formula; symmetry; case; method; remark; defect formation energy [eV]
Al2Ga6P3As5; Pm; neutral As vacancy (site 2 of 5), pure-element reservoirs, 32-atom supercell; SevenNet-l3i5 (machine-learned potential); -; 3.1
Fe2SSe; P4mm; neutral Fe vacancy, pure-element reservoirs, 32-atom supercell; SevenNet-l3i5 (machine-learned potential); doubtful: it includes the strain energy of another functional's geometry; 1.0
TaFe2Sn; Fm-3m; neutral Sn vacancy, 32-atom cell, from the pure elements; MS1; "not the ground state; doubtful: it includes the strain energy of another functional's geometry"; 3.1
Ta2Nb3C2N3; P3m1; neutral C interstitial, 40-atom cell, from the pure elements; PET-OMat-S (machine-learned potential); -; 2.1
Mo5Ti5Ge3Si3; Cm; neutral antisite Mo on the Ti sublattice (next to 3 Ge, 1 Mo and 2 Si), pure-element reservoirs, 32-atom supercell; SevenNet-l3i5 (machine-learned potential); -; 1.1
Cu11CaSi; P-1; neutral Cu vacancy (next to 10 Cu), pure-element reservoirs, 26-atom supercell; vdW-DF2; doubtful: it includes the strain energy of another functional's geometry; 0.0
Cd3Zn3S2Se4; P3m1; neutral Cd-on-Zn antisite (next to 3 S and 1 Se), 48-atom cell, from the pure elements; SCAN+rVV10; doubtful: it includes the strain energy of another functional's geometry; -0.1
Mg9LaY2; C2/m; neutral Mg vacancy (site 1 of 3), 36-atom cell, from the pure elements; r2SCAN; -; 1.6
SnNiPtSc; F-43m; neutral antisite Ni on the Sn sublattice, pure-element reservoirs, 32-atom supercell; MACE-MPA-0 (machine-learned potential); -; 0.8
GaCo2Cr; P4/mmm; neutral interstitial H, pure-element reservoirs, 32-atom supercell; MACE-MPA-0 (machine-learned potential); -; -0.2
Zn5MgSSe5; Pm; neutral Se vacancy (site 3 of 5), pure-element reservoirs, 24-atom supercell; HSE06; -; 4.0
Co12MoNb2Ta; I4mm; neutral antisite Mo on the Nb sublattice (site 1 of 2), pure-element reservoirs, 32-atom supercell; r2SCAN; -; 0.8
Ga3Co2; P-3m1; neutral Ga self-interstitial, Ga-rich limit, 30-atom supercell; r2SCAN+SOC; doubtful: it includes the strain energy of another functional's geometry; 0.2
Mo7V2; P-3m1; neutral interstitial N, Mo-rich limit, 36-atom supercell; r2SCAN; doubtful; -0.4
InAu2Sb; P-6m2; neutral Sb-on-In antisite, 32-atom cell, from the pure elements; PET-OMat-S (machine-learned potential); -; 0.5
Al6Ga2Ru; P31m; neutral Al vacancy (13-fold site), pure-element reservoirs, 27-atom supercell; r2SCAN; -; 0.5
C6NH6Br3; P21/m; neutral H vacancy (site 3 of 5), 32-atom cell, from the pure elements; r2SCAN+D4; doubtful: it includes the strain energy of another functional's geometry; 2.7
Al4CuNi3; Im-3m; neutral antisite Cu on the Al sublattice, pure-element reservoirs, 32-atom supercell; r2SCAN; -; 1.0
HfBaSe3; Cmcm; neutral interstitial H, pure-element reservoirs, 30-atom supercell; HSE06; doubtful: it includes the strain energy of another functional's geometry; 1.1
Al3Cu2NiY3; P31m; neutral Cu self-interstitial, pure-element reservoirs, 27-atom supercell; HSE06; doubtful: it includes the strain energy of another functional's geometry; 1.4
Ti4NbAl11; P4mm; neutral Ti vacancy (site 4 of 4), 64-atom cell, from the pure elements; r2SCAN+D3(BJ)-ATM; -; 2.1
Cd2SeTe; Cm; neutral Cd interstitial, 32-atom cell, from the pure elements; PET-MAD-S 1.6 (machine-learned potential); -; 1.5
LaScCu4; P6/mmm; neutral Sc-on-La antisite, 24-atom cell, from the pure elements; PBEsol; -; 0.6
Heusler InAu2Zr; Fm-3m; neutral antisite Au on the Zr sublattice, pure-element reservoirs, 32-atom supercell; r2SCAN+SOC; doubtful: it includes the strain energy of another functional's geometry; 2.2